| formula | theory | remark | result |
|---|---|---|---|
| Al2O3 (100) (β-gallia structure) covered by Cd (0001) | r2SCAN+rVV10 | this method failed a lab check: a work of adhesion's change between two substrates | separation work 0.410 J/m^2; work of adhesion (capped at twice the metal surface energy) 0.405 J/m^2; wetting angle θ 96.8 degrees |
| MgF2 (100) (P42/mnm) on Te2SO7 (010) (Pmn21) | r2SCAN+rVV10 | - | ideal work of separation (W_sep) 0.311 J/m^2; minimum atom–atom distance between film and substrate 2.09 Å; interfacial dipole 1.02 eV |
| Ge0.75Si0.25/Ge0.09375Si0.90625 heterojunction (substrate: Si(001)) | HSE06+SOC | - | conduction band offset ΔE_c (positive if lower in Ge0.75Si0.25) -0.247 eV; valence band offset ΔE_v (positive if lower in Ge0.09375Si0.90625) 0.685 eV; theoretical bandgap of Ge0.75Si0.25 0.608 eV; theoretical bandgap of Ge0.09375Si0.90625 1.05 eV |
| Ti3O (10-10) (P-31c) on MgPdF6 (01-12) (R-3) | r2SCAN+rVV10 | - | minimum atom–atom distance between film and substrate 1.87 Å; interfacial dipole -4.57 eV |